Calculated properties

InCu2Ag (space group #65), on the lattice of AgCu2Al by DFT-PBE -> average nearest-neighbor distance 2.652 Å, mean distance between the indium site and the 12 closest atoms 2.745 Å